Calculated properties

intermetallic Mg₄Au (P2₁3) / r²SCAN / magnetic moment per atom 0.00 Bohr magnetons per atom